| Compound | Space group | Method | Result |
|---|---|---|---|
| MoTe2: monolayer MoTe2 with 3 Mo added, structure 31c1c0 | - | r2SCAN | energy relative to the initial configuration -0.78 eV |
| (001) SrLa$_{2}$Rh$_{3}$Si$_{3}$ surface | #59 | r²SCAN+rVV10 | work function 2.61 eV |
| Bi in Si(001) at +2.6% strain under Br at Δμ = −0.45 eV | - | VASP (PBE) | surface energy γ 0.717 J/m²; chemical potential for surface clearing -0.980 eV; average surface stress τ$_{avg}$ -0.0923 N/m; phase-boundary distance 0.48 eV; segregation energy E$_{seg}$ -1.84 eV |
| Ga$_{3}$AlSe$_{4}$ | #156 | r²SCAN+rVV10 | density ρ 4.66 g cm⁻³; energy above the lowest-energy combination of other phases 15 meV atom⁻¹; cohesive energy per atom 3.67 eV per atom |